Q: What does PBE give for GaIn2O6Sc (R3, #146)?
A: The bulk modulus is 162 GPa.

Task: estimate the r2SCAN result for B substituting for Ge in diamond-cubic Ge (Fd-3m) (1 in 54) (remark: doubtful: it includes the strain energy of another functional's geometry).
Answer: substitution energy 0.8 eV

Task: estimate the PBE result for Zn-site In (In_Zn) (site 1 of 5) in MgO6Zn5 (Cm, #8) (1-in-15 replacement).
Answer: calculated widest gap near the Fermi level 0.848 eV and calculated gap between filled and empty levels 0.000 eV

Task: estimate the HSE06 result for the (11-20) surface of MgZn4SSe4 (R3m) (4.0 Å film).
Answer: electron affinity 3.0 eV